DFT results

At the DFT (r2SCAN) level, S on O's site in monoclinic HfO2 (space group P21/c) (on the O site with 3 Hf neighbours at a mean 2.08 Å, net spin 0 μB at charge +6 and 1 μB at charge +5, in a metastable form at charge +5) (remark: it has rearranged away from the named sites; the same atoms are lower as another defect; one charge is never the lowest (negative U); an unsure charge correction; the carrier changes its orbital on the way; the host also self-traps holes; such barriers missed their lab check, and real ones can be far lower) shows a classical hole-capture energy barrier from the crossing of the configuration-coordinate curves, initial charge +5 of 0.06 eV and a Marcus barrier height for hole trapping at the defect with charge +5 of 0.00 eV.